Simulation summary

Formula & Symmetry & System & Functional & Remark & Isotropic ⁸⁹Y hyperfine coupling a [MHz] & Axial ⁸⁹Y hyperfine coupling b (A∥ = a + 2b) [MHz] \\
\hline
m-HfO$_{2}$ & - & scandium-yttrium pair (Sc$_{\mathrm{Hf}}$–Y$_{\mathrm{Hf}}$), charge -1, spin 1/2, about C1 symmetry, nucleus: Y with 7 O at 2.18 to 2.37 Å, part of the defect, 3.63 Å from the atom with the most spin & DD-PBE0 on HSE06 geometries & this charge is never the stable one; the isotropic part lacks core polarization & 0.59 & 0.06 \\
cubic Y2O3 & Ia-3 & Hf on Y's site next to interstitial O, charge 0, spin 1/2, on the Y site with 6 O at a mean 2.28 Å, about C1 symmetry, nucleus: Y with 6 O at 2.25 to 2.30 Å, 4.15 Å from the atom with the most spin & PBEsol on HSE06 geometries & this charge is never the stable one; the isotropic part lacks core polarization & -3.28 & -1.75 \\
baddeleyite (ZrO$_{2}$) & - & yttrium-hydrogen pair (Y$_{\mathrm{Zr}}$–H$_{\mathrm{i}}$), charge +1, spin 1/2, about C1 symmetry, nucleus: Y with 7 O at 2.16 to 2.47 Å, part of the defect, 2.47 Å from the atom with the most spin & r²SCAN on HSE06 geometries & a lower, rearranged state exists; the isotropic part lacks core polarization & -0.12 & -2.04 \\
HfZrO$_{4}$ & #7 & tantalum-yttrium pair (Ta$_{\mathrm{Hf}}$–Y$_{\mathrm{Zr}}$), polar orthorhombic phase, Hf and Zr in alternate (001) planes, charge +1, spin 1/2, about C1 symmetry, nucleus: Y with 8 O at 2.19 to 3.02 Å, part of the defect, 2.38 Å from the atom with the most spin & r²SCAN on HSE06 geometries & a lower, rearranged state exists; the isotropic part lacks core polarization & 1.43 & -0.54 \\